First-principles data

According to r²SCAN, MgZn2GaN3 (space group P63mc) has a modulus of rigidity of 79 GPa and an elastic modulus (E) of 201 GPa. According to r²SCAN, Co2Pt3 (space group P4132) has a modulus of rigidity of 69 GPa and an elastic modulus (E) of 188 GPa. At the GGA-PBEsol level, Ti₃Si (space group P4₂/n, tetragonal) shows a modulus of rigidity of 65 GPa and an elastic modulus (E) of 169 GPa. At the r²SCAN level, Co₂Cr₂V₂LiB₁₂ (space group Immm, orthorhombic) shows a modulus of rigidity of 216 GPa and an elastic modulus (E) of 503 GPa. At the r2SCAN+rVV10 level, PbCa₄Te₅ (space group I4/m, tetragonal) shows a modulus of rigidity of 26 GPa and an elastic modulus (E) of 65 GPa. According to r2SCAN+rVV10, CrGeI4 (space group P2/m) has a modulus of rigidity of 9 GPa and an elastic modulus (E) of 24 GPa. At the r²SCAN level, Ca₃Tl₄O₉ (space group Cm, monoclinic) shows a modulus of rigidity of 42 GPa and an elastic modulus (E) of 112 GPa. According to r²SCAN, CoFe₃Sc₂ (space group R3̄m, rhombohedral) has a modulus of rigidity of 76 GPa and an elastic modulus (E) of 189 GPa. According to r2SCAN+rVV10, Li4AsH (space group Cmc21) has a modulus of rigidity of 37 GPa and an elastic modulus (E) of 83 GPa. According to r²SCAN, cesium strontium iodide (CsSrI₃) (space group Pnma, orthorhombic) has a modulus of rigidity of 6 GPa and an elastic modulus (E) of 15 GPa. According to r²SCAN, SnY₃ (space group Pm3̄m, cubic) has a modulus of rigidity of 35 GPa and an elastic modulus (E) of 86 GPa. At the r2SCAN+U level, Os₂MnO₆ (space group P4₂/mnm, tetragonal) shows a modulus of rigidity of 87 GPa and an elastic modulus (E) of 227 GPa. At the r²SCAN level, Mn₂Ge (space group Fm3̄m, cubic) shows a modulus of rigidity of 43 GPa and an elastic modulus (E) of 107 GPa. At the r²SCAN level, TlTiPd₂ (space group Fm3̄m, cubic) shows a modulus of rigidity of 18 GPa and an elastic modulus (E) of 51 GPa. According to r²SCAN, AlRu₃₄O₂ (space group P3̄m1, trigonal) has a modulus of rigidity of 199.6 GPa and an elastic modulus (E) of 499 GPa. At the r²SCAN level, Al₂FeMn (space group I4̄m2, tetragonal) shows a modulus of rigidity of 52 GPa and an elastic modulus (E) of 138 GPa. At the r²SCAN level, Nb2SiO4 (space group Fd-3m) shows a modulus of rigidity of 107 GPa and an elastic modulus (E) of 278 GPa. According to r²SCAN, Ti₄RhN₃ (space group R3̄m, rhombohedral) has a modulus of rigidity of 107.1 GPa and an elastic modulus (E) of 282 GPa. According to r²SCAN, KCuMoO₅H (space group Pnma, orthorhombic) has a modulus of rigidity of 21 GPa and an elastic modulus (E) of 54 GPa. According to r²SCAN, Mn6Ni5Cu25 (space group P4/mmm) has a modulus of rigidity of 61 GPa and an elastic modulus (E) of 161 GPa. At the r²SCAN level, Ir₃NiFe₆ (space group R3m, rhombohedral) shows a modulus of rigidity of 63 GPa and an elastic modulus (E) of 172 GPa. According to r²SCAN, AuWTiHf (space group P4/nmm, tetragonal) has a modulus of rigidity of 48.2 GPa and an elastic modulus (E) of 132 GPa. At the r²SCAN level, RuSiO₄ (space group I4₁md, tetragonal) shows a modulus of rigidity of 155 GPa and an elastic modulus (E) of 394 GPa. At the r2SCAN+U level, CuFe(BO3)2 (space group R-3) shows a modulus of rigidity of 102 GPa and an elastic modulus (E) of 258 GPa. At the r²SCAN level, ScPdB (space group Cmcm) shows a modulus of rigidity of 79 GPa and an elastic modulus (E) of 203 GPa. At the r2SCAN+U level, CoNiO₃ (space group R3, rhombohedral) shows a modulus of rigidity of 133 GPa and an elastic modulus (E) of 333 GPa. At the r²SCAN level, MgBeSiO4 (space group Pc) shows a modulus of rigidity of 65 GPa and an elastic modulus (E) of 164 GPa. According to r²SCAN, ZnBeMo2N4 (space group P3m1) has a modulus of rigidity of 139 GPa and an elastic modulus (E) of 356 GPa. At the r2SCAN+U level, In₃Fe₅O₁₂ (space group P3̄1m, trigonal) shows a modulus of rigidity of 75 GPa and an elastic modulus (E) of 198 GPa. According to r²SCAN, ZnRe₃Zr₂ (space group R3̄m, rhombohedral) has a modulus of rigidity of 92 GPa and an elastic modulus (E) of 242 GPa. At the GGA-PBEsol level, VSn2 (space group Fddd) shows a modulus of rigidity of 58 GPa and an elastic modulus (E) of 148 GPa. According to r²SCAN, Cr3PtN (space group P-4m2) has a modulus of rigidity of 94 GPa and an elastic modulus (E) of 238 GPa.